Calculations on the reaction [C5H9O2]* + MoO2Cl2 → Cl* + [C5H9O2]MoO2Cl at a full inhibitor layer of pivalic acid (bound by tBuCOOH + OH* → C5H9O2* + H2O; 2.8 per nm²) on amorphous SiO2 with 4.1 OH per nm² (1.45 nm² cell, gas at 10 Pa) with transition-state theory on r2SCAN+rVV10 (remark: not checked against measurements; one patch of a glass that a learned potential made; the slab has a lower form; with estimated vibrations) yield a log10 of the frequency factor for reaction of the adsorbed molecule in s⁻¹ at 400 °C of 13.2 and a log k (base 10, k in s⁻¹) for the surface reaction from the adsorbed state at 400 °C of -0.1.

With transition-state theory on r2SCAN+rVV10, we obtain for the reaction MoCl5 → MoCl4* + Cl* at a full inhibitor layer of butylphosphonic acid (bound by BuPO3H2 + OH* → PC4H10O3* + H2O; 3.4 per nm²) on a-TiO2 (4.1 OH/nm²) (supercell area 1.46 nm², p_gas = 10 Pa) (remark: not checked against measurements; a higher saddle may lie on the way; an unconfirmed saddle; one patch of a glass that a learned potential made; with estimated vibrations) a log10 of the frequency factor for reaction of the adsorbed molecule in s⁻¹ at 400 °C of 11.2 and a log k (base 10, k in s⁻¹) for the surface reaction from the adsorbed state at 400 °C of 1.1.

Calculations on the reaction O-[C6H11]* + Hf(NMe2)4 → O-Hf(NMe2)3* + [C6H11]NMe2 (Hf(NMe2)4 = tetrakis(dimethylamido)hafnium) at a full inhibitor layer of 3-hexyne (bound by hexyne + H* → C6H11*; 2.5 per nm²), less one molecule per cell, on a-HfO2 (6.7 OH/nm²) (supercell area 1.19 nm², p_gas = 10 Pa) with transition-state theory on r2SCAN+rVV10 (remark: not checked against measurements; an unconfirmed saddle; one patch of a glass that a learned potential made; with estimated vibrations) yield a log10 of the frequency factor for reaction of the adsorbed molecule in s⁻¹ at 250 °C of 8.1 and a log k (base 10, k in s⁻¹) for the surface reaction from the adsorbed state at 250 °C of -2.4.

With transition-state theory on r2SCAN+rVV10, we obtain for the reaction MoO2(acac)2 → MoO2(acac)* + acac* (MoO2(acac)2 = bis(acetylacetonato)dioxomolybdenum) on bare W(110) (1.48 nm² cell, gas at 10 Pa) (remark: this method missed its lab check on sticking probabilities; a higher saddle may lie on the way; other bonds change too; the adsorbed molecule has a nearly broken bond; with estimated vibrations) a log10 of the frequency factor for reaction of the adsorbed molecule in s⁻¹ at 250 °C of 12.0 and a log k (base 10, k in s⁻¹) for the surface reaction from the adsorbed state at 250 °C of 4.9.

With transition-state theory on r2SCAN+rVV10, we obtain for the reaction [C8H20NSi]* + HfCp(NMe2)3 → NMe2* + [C8H20NSi]Hf(C5H5)(NMe2)2* (HfCp(NMe2)3 = (cyclopentadienyl)tris(dimethylamido)hafnium) at a full inhibitor layer of butyl(dimethylamino)dimethylsilane (bound by SiMe2(nBu)(NMe2) → SiC8H20N* + ½ H2; 1.3 per nm²), less one molecule per cell, on clean Cu(111) surface (supercell area 1.48 nm², p_gas = 10 Pa) (remark: not checked against measurements; from a constrained structure, not a true saddle; with estimated vibrations) a log10 of the frequency factor for reaction of the adsorbed molecule in s⁻¹ at 250 °C of 12.7 and a log k (base 10, k in s⁻¹) for the surface reaction from the adsorbed state at 250 °C of -13.1.

Calculations on the reaction [C6H13S]* + Ru(EtCp)2 → EtCp* + [C6H13S]Ru(EtCp) (Ru(EtCp)2 = bis(ethylcyclopentadienyl)ruthenium) at a full inhibitor layer of hexanethiol (bound by HexSH → C6H13S* + ½ H2; 5.7 per nm²) on clean Ru(0001) surface (supercell area 1.57 nm², p_gas = 10 Pa) with transition-state theory on r2SCAN+rVV10 (remark: not checked against measurements; an inhibitor lifts off the surface, over an unknown barrier; from a constrained structure, not a true saddle; with estimated vibrations) yield a log10 of the frequency factor for reaction of the adsorbed molecule in s⁻¹ at 250 °C of 12.8 and a log k (base 10, k in s⁻¹) for the surface reaction from the adsorbed state at 250 °C of -49.9.

With transition-state theory on r2SCAN+rVV10, we obtain for the reaction HfCp2Cl2 → Hf(C5H5)Cl2* + C5H5* (with further changes of bonds; HfCp2Cl2 = dichlorobis(cyclopentadienyl)hafnium) on clean C54-TiSi2(001) (supercell area 1.57 nm², p_gas = 10 Pa) (remark: this method missed its lab check on sticking probabilities; a higher saddle may lie on the way; other bonds change too; the adsorbed molecule has a nearly broken bond; the saddle may be that of another motion; the slab has a lower form) a log10 of the frequency factor for reaction of the adsorbed molecule in s⁻¹ at 250 °C of 12.6 and a log k (base 10, k in s⁻¹) for the surface reaction from the adsorbed state at 250 °C of 12.7.

With transition-state theory on r2SCAN+rVV10, we obtain for the reaction Mo(NMe2)4 → Mo(NMe2)3* + NMe2* (Mo(NMe2)4 = tetrakis(dimethylamido)molybdenum) at a full inhibitor layer of acetic acid (bound by AcOH → C2H3O* + O* + ½ H2; 3.9 per nm²) on bare Mo(110) (1.54 nm² cell, gas at 10 Pa) (remark: not checked against measurements; from a constrained structure, not a true saddle; the adsorbed precursor is ionized, so this holds only at about one per cell; the inhibitors move aside, over an unknown barrier; the top may be a constrained point on the way into the layer; with estimated vibrations) a log10 of the frequency factor for reaction of the adsorbed molecule in s⁻¹ at 250 °C of 9.8 and a log k (base 10, k in s⁻¹) for the surface reaction from the adsorbed state at 250 °C of -5.9.